First-principles data

Q: What does SCAN+rVV10 give for a (001)-oriented orthorhombic RbBeF3 surface in No. 19 (18.8 Å film)?
A: The ionization energy is 7.70 eV.

Q: What does HSE06 hybrid DFT give for a (100)-oriented tetragonal CsKPdH4 surface in No. 119 (9.1 Å film)?
A: The ionization energy is 5.22 eV.

Q: What does HLE16 give for a (100)-oriented monoclinic TlNbOF4 surface in No. 5 (13.9 Å film)?
A: The ionization energy is 9.76 eV.

Q: What does vdW-DF-cx give for a (11-20)-oriented rhombohedral InBiTe2 surface in No. 166 (4.5 Å film)?
A: The ionization energy is 4.55 eV.

Task: estimate the r2SCAN meta-GGA result for a (11-20)-oriented hexagonal NaSe surface in No. 194 (7.0 Å film).
Answer: ionization energy 4.39 eV

Q: What does rVV10 give for a sheet of Hf2SSe3 in P21/m (1 layer)?
A: The ionization energy is 5.80 eV.

Q: What does HISS give for a sheet of Hf3ZrS2Se6 in Pm (2 layers)?
A: The ionization energy is 6.58 eV.

Q: What does HSE06 hybrid DFT give for a (110)-oriented tetragonal ordered PbSe0.75Te0.25 surface in No. 123 (12.4 Å film)?
A: The ionization energy is 4.73 eV.

Q: What does HSE06@PBE give for a (001)-oriented monoclinic ZrO2 surface in No. 14 (7.8 Å film)?
A: The ionization energy is 8.37 eV.

Task: estimate the r2SCAN meta-GGA result for a (010)-oriented orthorhombic ordered Mg0.5Cd0.5S surface in No. 26 (14.1 Å film).
Answer: ionization energy 6.64 eV

Task: estimate the r2SCAN meta-GGA result for the (100) surface of Rb2CaCl2I2 in I4/mmm (13.3 Å film).
Answer: ionization energy 5.65 eV

Task: estimate the DFT (PBEsol) result for a (100)-oriented tetragonal ordered Hg0.6Zn0.4Te surface in No. 119 (6.7 Å film).
Answer: ionization energy 4.93 eV

Q: What does DFT (PBEsol) give for Te substituting for S (site 4 of 6) in a sheet of Sb3AsS6 (1 in 18)?
A: The ionization energy is 5.35 eV.

Task: estimate the vdW-DF3-opt1 result for a (010)-oriented monoclinic KAsF6 surface in No. 12 (11.5 Å film).
Answer: ionization energy 9.69 eV

Q: What does DFT-LDA give for the (11-20) surface of NiAs-type MgTe in P63/mmc (12.5 Å film)?
A: The ionization energy is 5.88 eV.

Q: What does HSE06 hybrid DFT give for a (010)-oriented monoclinic Hg3S2Te surface in No. 9 (13.0 Å film)?
A: The ionization energy is 5.70 eV.